Simulation summary

vacant O site near the boundary between non-crystalline SiO2 and non-crystalline InGaZnO4 (model 2), 5.4 Å into the amorphous SiO2 from interface 1, total charge 0, reaction: Si-Si + HCl → Si-Cl + H-Si | HSE (remark: one path at one site in one model; may include a change elsewhere in the stack; not checked against measurements) | energy of the initial state relative to the neutral site alone and HCl in the gas: 0.13 eV | energy of the transition state relative to the neutral site alone and HCl in the gas: 1.89 eV | energy of the final state relative to the neutral site alone and HCl in the gas: 0.40 eV